Task: estimate the r²SCAN+rVV10 result for TlScAlF7 (P21).
Answer: density 4.96 g/cm³, energy above competing phases 10 meV/atom and cohesive energy 5.34 eV/atom

Q: What does r2SCAN meta-GGA give for AcMnGe (I41md)?
A: The density is 7.55 g/cm³, the energy above competing phases is 8 meV/atom and the cohesive energy is 4.15 eV/atom.